AuRhMn₂Sb₂ in P4̄m2, #115; PBEsol (remark: doubtful: the cell and its end members may not have kept one structure); energy of mixing from MnRhSb and MnAuSb in the F-43m structure: -47.19 meV/atom